Ti3Se5S, 2D sheet, both in-plane lattice constants changed by +0.5%
functional: revPBE
density of states within about 0.2 eV of the Fermi level: 0.232 states/eV per atom